With mBJ, we obtain for Ga1 N3 Sc2 (space group Immm) a calculated band gap of 1.9 eV.
Calculations on half-Heusler TiCoAs with LDA yield a formation energy of -1.0 eV per atom.